First-principles data

vdW-DF2 run on ordered W0.25Mo0.75Se0.25Te1.75 (Pm, #6), biaxial ε∥ = +1.6%, (001) plane finished: average DOS within approximately ±0.4 eV of the Fermi level = 0.378 states/eV per atom
MACE-MPA-0 (machine-learned potential) run on ordered K1.5Li0.5CrO4 (P-3m1, #164) finished: second-order elastic constant C11 = 50.21 GPa, second-order elastic constant C12 = 36.12 GPa, second-order elastic constant C13 = 8.94 GPa, second-order elastic constant C33 = 83.00 GPa, second-order elastic constant C44 = 6.80 GPa
GGA-PBE run on LiCdB2 (P-6m2, #187), at 6 gigapascals finished: mean atomic volume = 11.7 A^3/atom
GGA-PBEsol run on CrOCl, two-dimensional (2D) nanosheet finished: electron affinity (EA) = 4.90 eV